optB86b-vdW predicts that In₂Ga₃As₄P (space group Cm, no. 8) (remark: doubtful: it includes the strain energy of another functional's geometry) has a ΔH_mix relative to Ga₅As₄P (Imm2) and In₅As₄P (Imm2) of 15.79 meV/atom.